DFT results

ordered Mo0.5W0.5S2 (space group Cm), two-dimensional structure, 3-layer | PBE+D3(BJ) (remark: doubtful) | electron affinity: 4.08 eV
PbTe (space group Fm-3m), (110)-oriented surface, 18.1 Å thick layer | r2SCAN+rVV10 | electron affinity: 3.92 eV [measured: PbTe (Fm-3m): electron affinity = 4.6 eV]
ordered Ga0.5Al0.5P (space group P3m1), (11-20)-oriented surface, 9.7 Å thick layer | HSE06@PBE | electron affinity: 3.73 eV
B2 KCl, (110)-oriented surface, 13.2 Å thick layer | r²SCAN | electron affinity: 0.73 eV [measured: KCl (Fm-3m): electron affinity = 0.4 eV]
β-Si3N4 (space group P6_3/m), (0001)-oriented surface, 7.3 Å thick layer | r2SCAN+rVV10 | electron affinity: 3.76 eV [measured: Si3N4 (amorphous): electron affinity = 2.1 eV]
KO3Br (space group R3m), (11-20)-oriented surface, 6.0 Å thick layer | SCAN | electron affinity: 2.05 eV
In3AlGa2P3As3 (space group P31m), (10-10)-oriented surface, 6.2 Å thick layer | PBE+D3(BJ) | electron affinity: 4.31 eV
Ge3SSeTe (space group P3m1), (11-20)-oriented surface, 7.9 Å thick layer | HSE06 | electron affinity: 3.88 eV
LiInO2 (space group I41/amd), (110) surface, 6.1 Å film | rVV10 | electron affinity: 4.09 eV
CaAlAs (space group P3m1), (11-20)-oriented surface, 5.9 Å thick layer | LDA | electron affinity: 3.54 eV
anatase-type ZrO2 (space group I41/amd), (110) surface, 4.2 Å film | PBE | electron affinity: 2.51 eV [measured: ZrO2 (phase not stated): electron affinity = 2.07 eV]
SrCa2F6 (space group P-3m1), (10-10) surface, 13.6 Å film | PBEsol | electron affinity: 1.29 eV